At the LAK on r²SCAN geometries level, an O atom (bonded to 2 Ga and 1 Zn; 2.84 Å from the defect) at an O vacancy holding one H (charge -1; as H on metal; the missing O was bonded to 1 In, 1 Ga and 2 Zn; nearest metals Ga at 1.7 Å, Zn at 1.9 Å, In at 2.4 Å, Zn at 2.5 Å and Ga at 3.5 Å) in amorphous InGaZnO4 (cooled at 3 K/ps) (remark: such values missed their lab check; a learned potential made the glass; it may ionize in a larger cell; metals trap two of the electrons, and in HSE06 such forms are almost never as stable as charge +1) shows a NQCC C_Q for ¹⁷O of 4.32 MHz.